First-principles data

r2SCAN+U run on Co2AsO6 [Pnn2] finished: calculated minimum direct energy gap = 1.29 eV
r2SCAN meta-GGA run on K2CrI4 [I4/mmm] finished: E_f = -1.20 eV/atom
r2SCAN meta-GGA run on Ba4Sr8Au3 [P-3m1] finished: D_calc = 4.04 g cm⁻³, cohesive energy = 2.52 eV/atom
r2SCAN+rVV10 run on LiBa6SbN2 [P-6m2] (remark: the magnetic order is undecided) finished: net spin moment = 0.11 μB per atom